Simulation summary

According to r²SCAN+rVV10, a periodically repeated stack of (001)-oriented TiO₂ and SnO₂ layers on a common anatase lattice (period of 3 + 1 cation planes, relaxed to zero stress) (remark: not checked against measurements) has an energy relative to 0.75 anatase TiO2 + 0.25 rutile SnO2 of 141.3 meV per formula unit.